At the r²SCAN+rVV10 level, GaNbSbO5 [P-3m1, #164] shows a heat of formation of -2.00 eV atom⁻¹.
At the DFT-r2SCAN level, BaBe6Si2P2 [C2/m, #12] shows a heat of formation of -0.18 eV atom⁻¹.